gaseous MnCp(CO)(N2)⁻ (doublet, anion of: carbonyl(cyclopentadienyl)(dinitrogen)manganese) was studied in B2GP-PLYP-D3(BJ)//ωB97X-D3(BJ) (remark: the quartet is spin-contaminated, so the true gap may differ much), where its electronic spin-state splitting E_quartet − E_doublet equals 0.66 eV.